DFT results

Within r2SCAN on HSE06 geometries, Ru on Al's site in wurtzite AlN in P63mc (charge -2, spin 3/2, about C3v symmetry, nucleus: Al with 4 N at 1.82 to 1.93 Å, 2.91 Å from the atom with the most spin, mean of 3 alike) is found to have a quadrupole coupling constant C_Q(²⁷Al) of -6.43 MHz and a spin-up minus spin-down electron count in the atom's Voronoi cell of 0.011 electrons.
Within DD-PBE0 on HSE06 geometries, the (Va_O–Ca_Al) defect complex in alpha-aluminum oxide (charge +2, spin 1/2, about C1 symmetry, nucleus: Al with 6 O at 1.84 to 2.02 Å, 2.02 Å from the atom with the most spin) is found to have a quadrupole coupling constant C_Q(²⁷Al) of 3.31 MHz and a spin-up minus spin-down electron count in the atom's Voronoi cell of -0.006 electrons.